compound & space group & functional & VB spin splitting [meV] & VB spin-splitting coefficient α [eV Å] & spin splitting ΔCB [meV] & SOC-induced spin-splitting parameter α (conduction band) [eV Å] \\
\hline
FrAtCl2 & R-3m & r²SCAN + spin-orbit coupling & 0.00 & 0.00 & 0.00 & 0.00 \\